Calculated properties

Crystal & Symmetry & Case & Theory & Result \\
\hline
C15 TiCo2 & - & substitutional Y on the Ti site, sublattice concentration 1/8 & HSEsol & electronic DOS in a window of about ±0.4 eV centered on the Fermi energy 0.873 states/eV per atom \\
Cs2Zn7CdP2As4 & Fmm2 & - & DFT (PBEsol) & electronic DOS in a window of about ±0.4 eV centered on the Fermi energy 0.097 states/eV per atom; CsZn4PAs2–CsCd4PAs2 mixing energy (P4/mmm endmembers as reference) 10.86 meV/atom \\